HfTa₄CN₃ in Cm; vdW-DF-cx (remark: doubtful: it includes the strain energy of another functional's geometry); alloy formation enthalpy from the I4/m parent compounds HfTa₄N₄ and HfTa₄C₄: 1.671 meV/atom